First-principles data

Compound	System	Functional	Remark	Adsorption energy, defined as E(adsorbate/surface) − E(surface) − E(free adsorbate) [eV]
HBr on the 2×1 Si(100) surface, each dimer half OH- and half H-terminated, with the OH ends all on one side of the row	coverage 0.85 per nm², intact	RPA+rSE@PBEsol//r2SCAN+rVV10	not checked against measurements; at best metastable, as a reacted form is lower in r2SCAN+rVV10	-0.40